Computed values

Formula  Space group  Case  Theory  Distance from the P defect atom to the nearest Si site of the perfect lattice [Å]
orthorhombic TiSi2  Cmcm, #63  one extra P atom, occupying a Si site after displacing its Si atom  r²SCAN  0.37